Q: What does transition-state theory on rev-vdW-DF2//r2SCAN+rVV10 (no better than guessing on published processes) give for the initial uptake of HfCl4 after the inhibitor trimethoxy(propyl)silane (100 Pa; a full layer wherever it stays) on native molybdenum oxide, modeled as amorphous MoO3 with 4.1 OH groups per nm², compared with amorphous SiO2 with 4.1 OH groups per nm² (partial pressure of the precursor: 10 Pa) (remark: this method missed its lab check on sticking probabilities; first steps on ideal surfaces, not a film's selectivity; one patch of a glass that a learned potential made; the slab has a lower form; this approach missed its lab check on selectivity; uptake on oxidised Mo is rough)?
A: The log10 of the uptake rate ratio, surface-oxidized Mo versus SiO2, 150 °C is -0.1, the log10 of the uptake rate ratio, surface-oxidized Mo versus SiO2, 250 °C is 0.0 and the log10 of the uptake rate ratio, surface-oxidized Mo versus SiO2, 350 °C is 0.2.